{"formula": "CuGd2RbS4", "sg": "Cmcm", "xc": "DD-PBE0", "computed maximum gap around the Fermi energy [eV]": 1.643, "computed HOMO-LUMO gap [eV]": 1.643, "maximum atom-resolved spin moment [μ_B]": 6.832}